{"compound": "copper monoselenide (CuSe)", "space_group": "P-6m2, hexagonal", "method": "r2SCAN with spin-orbit coupling", "mean spin-splitting energy ⟨ΔE⟩ at EF (r²SCAN) [meV]": 15}
{"compound": "Hg3PtSe2F6", "space_group": "P-3m1, trigonal", "method": "the Bethe-Salpeter equation (on r2SCAN's bands)", "Eb^BSE (lowest singlet exciton) [eV]": 1.256, "energy of the first bright exciton relative to the lowest singlet exciton [meV]": 1222, "first bright exciton's total oscillator strength [per nm³]": 0.17, "energy of the lowest singlet exciton relative to the lowest triplet [meV]": 485.8}
{"compound": "RbB2F7", "space_group": "P1, triclinic", "method": "r2SCAN+rVV10", "remark": "without LO-TO splitting", "maximum zone-center phonon frequency (no LO-TO splitting) [cm^-1]": 1262}
{"compound": "thortveitite (Sc2Si2O7)", "space_group": "C2/m", "method": "r2SCAN+rVV10", "lowest optical phonon frequency at Γ [cm^-1]": 137, "maximum phonon frequency ω_max at Γ (with NAC) [cm^-1]": 1230}
{"compound": "rock-salt barium monoxide", "method": "r2SCAN", "volumetric mass density [g/cm³]": 5.98, "energy relative to the most stable decomposition products [meV atom⁻¹]": -511, "energy of cohesion [eV/atom]": 5.20, "measured": "density 5.992 g/cm³, cohesive energy 984 kJ/mol (heats of formation)"}
{"compound": "MoMnRh2", "space_group": "P4/mmm, tetragonal", "system": "double counting: fixed, kelvin: 600", "method": "PBEsol+DMFT at 600 K with a fixed double counting, paramagnetic", "computed paramagnetic-phase band gap from dynamical mean-field theory [eV]": 0.0, "largest long-lived local moment along one axis in paramagnetic DMFT [μ_B]": 3.7, "largest unscreened (instantaneous) local moment along one axis within DMFT [μ_B]": 3.82}
{"compound": "RbLa2SbO2", "space_group": "P-3m1, trigonal", "method": "HSE06", "computed electronic band gap [eV]": 0.14}
{"compound": "molybdenum dinitride (MoN2)", "space_group": "P63/mmc, hexagonal", "method": "r2SCAN", "magnetic moment per atom [μ_B/atom]": 0.00}
{"compound": "SrLaON", "space_group": "I41md, tetragonal", "method": "r2SCAN+rVV10", "magnetic moment per atom [μ_B/atom]": 0.00}
{"compound": "Pb2NiMnO6", "space_group": "R3, rhombohedral", "method": "r2SCAN+U", "cell volume per atom [Å3/atom]": 11.9}
{"compound": "Tl5SbO5", "space_group": "Cmc21, orthorhombic", "method": "DD-r2SCANH with spin-orbit coupling", "lowest direct band-to-band transition energy minus band gap in DD-r2SCANH [eV]": 0.00}
{"compound": "strontium tellurite (SrTeO3)", "space_group": "Pc, monoclinic", "system": "NSP calculation", "method": "r2SCAN", "volumetric mass density [g/cm³]": 4.96, "energy of cohesion [eV/atom]": 4.53, "measured": "SrTeO3 (phase not stated): density 4.82 g/cm³"}